Simulation summary

With r2SCAN, we obtain for the (100) facet of Sr2GeAsSb in P-1 (13.5 Å thick) a surface energy of 0.52 J/m².
With r2SCAN, we obtain for the Mo(Ta) defect (site 2 of 2) in IrTa in Pmma (substituted fraction x = 1/12) a substitution energy of 0.47 eV.
With PBEsol, we obtain for the Mn(Rh) defect in RhAgCaH6 in F-43m (substituted fraction x = 1/4) a theoretical widest gap near the Fermi level of 1.004 eV and a theoretical gap between filled and empty levels of 0.000 eV.
With LDA, we obtain for H3SBr in R3m (remark: doubtful: it relaxed to a cell whose proportions differ from the given one's by over 8%) a volume of 13.7 Å³ per atom.
Calculations on the (100) facet of GaLa5Se4 in I4/m (9.6 Å thick) with r2SCAN yield a work function of 2.50 eV.
Calculations on the (010) facet of SnGeSi in Imma (H-terminated 8.4 Å slab) with HSE06 yield an ionization energy of 4.31 eV.
With LDA, we obtain for δ′-NbN in P63/mmc a density of states within about 0.4 eV of the Fermi level of 0.323 states/eV per atom.
With LDA, we obtain for the Mn(i)[0] defect in MnCr2S4 (manganese thiochromite) in P-1 (28-atom host supercell) (remark: doubtful: the moment doesn't fit the electron count, so bands are partly filled on this k-mesh) a theoretical gap between filled and empty levels of 0.000 eV.